Calculated properties

Q: What does r²SCAN+rVV10 with HSE06 band edges give for hexagonal MoTe₂(0001) grown on orthorhombic Sr₃P₄(010)?
A: The VBM of MoTe₂ relative to Sr₃P₄ is -0.361 eV and the CBM of MoTe₂ relative to Sr₃P₄ is -0.653 eV.

Task: estimate the r²SCAN+rVV10 with HSE06 band edges result for tetragonal GeO₂(110) grown on cubic BN(110).
Answer: VBM of GeO₂ relative to BN -1.99 eV and CBM of GeO₂ relative to BN -4.03 eV

Q: What does r²SCAN+rVV10 with HSE06 band edges give for monoclinic Ag₂SiS₃(101̄) grown on rhombohedral YI₃(0001)?
A: The VBM of Ag₂SiS₃ relative to YI₃ is 0.688 eV and the CBM of Ag₂SiS₃ relative to YI₃ is -0.185 eV.

Q: What does r²SCAN+rVV10 with HSE06 band edges give for cubic CsBr(110) grown on hexagonal MoTe₂(0001), lattice match 2?
A: The VBM of CsBr relative to MoTe₂ is -1.37 eV and the CBM of CsBr relative to MoTe₂ is 2.99 eV.